DFT results

Formula  Case  Functional  Remark  Minimum interatomic distance to Y [angstrom]
extra Y atom in fluorosilicate glass (SiOF) with 7% F  total cell charge +2, mean over cells of the lowest-energy site  DFT-r2SCAN  this method missed its lab check; the glass is a bond-switching model  2.34